Calculations on an isolated sheet of BiSbSe₂Te (R3m) (3 layers) with HSE06@PBE yield an E_vac − E_VBM of 5.45 eV.
Calculations on a (100) film of VO2 (about 11 Å thick, with Se for the outermost O) with DFT (r2SCAN) yield a calculated electronic band gap of 0.00 eV.
Calculations on the (111) surface of Zr3Al (Pm-3m) (7.6 Å film) with DFT (LDA) yield a WF of 4.25 eV.
Calculations on a Te_{S}⁰ center in WHfS₂Te₂ (P6̄m2) (24-atom cell, from the pure elements) with PET-MAD-S 1.6 (machine-learned potential) (remark: doubtful: it includes the strain energy of another functional's geometry) yield a formation energy of 1.60 eV.
With DFT-PBEsol, we obtain for alpha-GeTe(112̄0) surface (R3m) (4.2 Å film) an E_vac − E_VBM of 4.46 eV.
With DFT-PBE, we obtain for a Zn_{Ni} center in Ni (Fm3̄m) (1 in 27) an a-axis lattice constant of 3.527 Å, an average distance from the dopant site to its 12 nearest neighbors of 2.507 Å and a change in average atomic volume of 0.679 %.
With PET-OMat-S+D3(BJ) (machine-learned potential), we obtain for ordered AlP₀.₂₅As₀.₇₅(010) surface (Cm) (6.0 Å film) a surface energy γ of 0.95 J/m2.
Calculations on SnHf₃O₈(001) surface (Immm) (6.8 Å film) with DFT-PBEsol yield a surface energy γ of 0.99 J/m2.
Calculations on an Al_{Zn} center in wurtzite ZnS (1 in 18) with DFT-PBEsol (remark: doubtful) yield a net spin magnetization integrated over the cell of 0.491 μB and a maximum site-projected spin moment of 0.018 μB.
With PBEsol+U, we obtain for ilmenite NiTiO₃(0001) surface (R3̄) (4.6 Å film) a net magnetic moment μ of 0.40 Bohr magnetons per atom.
Calculations on Pb substituting for Ga in In3GaAs4 (R3m) (1 in 4) with DFT (LDA) (remark: doubtful: it includes the strain energy of another functional's geometry) yield a ΔE_sub of 1.09 eV.
Calculations on a V_{Ge}⁰ center (site 2 of 4) in ordered Sn₀.₅Ge₀.₅S₀.₂₅Se₀.₇₅ (Pm) (32-atom cell, from the pure elements) with SCAN (remark: doubtful: it includes the strain energy of another functional's geometry) yield a formation energy of 1.32 eV.
With DFT (r2SCAN), we obtain for an Alᵢ⁰ center in ordered Ga₀.₂Al₀.₈As₀.₆Sb₀.₄ (Cm) (30-atom cell, from the pure elements) a formation energy of 3.02 eV.
With DFT-PBEsol, we obtain for a film, in (001) orientation, of MgO (about 8 Å thick) an electron affinity (EA) of 1.58 eV.
With GFN1-xTB (tight binding), we obtain for ordered Si₀.₅Sn₀.₁₂₅Ge₀.₃₇₅ (P4̄3m) an isotropic aggregate V_S of 2.961 km/s and a θ_D from elastic constants of 341.7 K.
With PET-OMat-S (machine-learned potential), we obtain for PdAs₂ (C2/c) a bulk modulus B of 75 GPa.
Calculations on Cu₂GeSe₄(101) surface (I4̄2m) (4.8 Å film) with DFT-PBEsol yield a mean nearest-neighbour (NN) spacing of 2.290 Å, a slab thickness d between the centres of the outermost atoms of 3.783 Å and a smallest interatomic separation of 2.270 Å.
Calculations on delafossite LaCuO₂(112̄0) surface (R3̄m) (9.5 Å film) with DFT-PBE yield an E_vac − E_VBM of 3.40 eV.
Calculations on Ag₆In₈BiSb (Cm) with DFT-PBEsol yield a crystal density of 8.589 g/cm3, a mean nearest-neighbour (NN) spacing of 2.840 Å, an a-axis lattice constant of 11.43 Å, a unit cell dimension b of 8.941 Å, a lattice parameter c of 7.178 Å and a lattice parameter β (conventional cell) of 91.97 deg.
With PBE+D3(BJ), we obtain for Sb₄As₃Br₃ (P1̄) an a-axis lattice constant of 4.032 Å, a unit cell dimension b of 7.311 Å and a lattice parameter c of 9.661 Å.
Calculations on ordered In₀.₇₅Ga₀.₂₅Se₀.₇₅S₀.₂₅ (Pm) with PBE+D3 yield a m_e* of 0.09 mₑ.
Calculations on TaNb₂WRu₂ (P4mm) with DFT (r2SCAN) yield an electronic DOS in a window of about ±0.4 eV centered on the Fermi energy of 0.838 states/eV per atom.
Calculations on ordered Ge₀.₄Si₀.₆(110) surface (C2/m) (7.7 Å film, hydrogen-capped) with RPBE yield an E_vac − E_VBM of 4.76 eV.
Calculations on ScVNO(112̄0) surface (R3m) (7.5 Å film) with DFT-PBE (remark: doubtful) yield an electronic DOS in a window of about ±0.2 eV centered on the Fermi energy of 0.678 states/eV per atom.